Q: What does LAK give for TiRuAuSn in I-4m2?
A: The formation energy is -0.18 eV per atom.

Q: What does rev-vdW-DF2 give for Y<sub>5</sub>LuN<sub>6</sub> in C2/m (remark: doubtful: it includes the strain energy of another functional's geometry)?
A: The formation energy is -2.00 eV per atom.